crystal; symmetry; system; functional; result
Sc2Zr; R32; -; DFT (r2SCAN); "magnetic ordering (Curie) temperature 78 K; TMF 96 K; paramagnetic Curie–Weiss temperature 44 K"
Ba2SiS4 (barium thiosilicate); Pnma; electrons; r²SCAN + spin-orbit coupling; (PF/τ)_max (900 K) 29 ×10¹⁰ W/(m K² s)
La2Nb2Ge2N; I4/mmm; -; DFT (r2SCAN); "EFG Vzz (La) -2.71 ×10²¹ V/m²; asymmetry parameter η of the La EFG tensor 0.00; size of the La NMR quadrupolar coupling CQ 13.5 MHz; highest La NQR frequency 2.89 MHz; asymmetry parameter η of the Nb EFG tensor 0.69"
Mg2Pd2Sn; Immm; -; DFT (r2SCAN); visible light transmission (VLT) through a 10 nm film 35 %
Pd5HgSe; P4/mmm; -; DFT (r2SCAN); "EFG Vzz (Hg) -0.79 ×10²¹ V/m²; asymmetry parameter η of the Hg EFG tensor 0.00; size of the Hg NMR quadrupolar coupling CQ 7.35 MHz; highest Hg NQR frequency 3.67 MHz"
IrTeSe; P3m1; -; r²SCAN+rVV10; "EFG Vzz (Ir) 5.82 ×10²¹ V/m²; asymmetry parameter η of the Ir EFG tensor 0.00; size of the Ir NMR quadrupolar coupling CQ 115 MHz; highest Ir NQR frequency 57.4 MHz"
Sr2(NO3)(OH)3; P-62m; H vacancy (VH), chemical potential limit: equilibrium with host decomposition phases; r²SCAN with HSE06 band edges; defect formation energy at mid-gap 1.00 eV
CrAuSn4; P4/mcc; -; DFT (r2SCAN); "EFG Vzz (Au) 5.34 ×10²¹ V/m²; asymmetry parameter η of the Au EFG tensor 0.00"